DFT results

Calculations on YTiHfIr2 (space group I-4m2) with PET-OMat-S (machine-learned potential) yield a K0 of 139 GPa.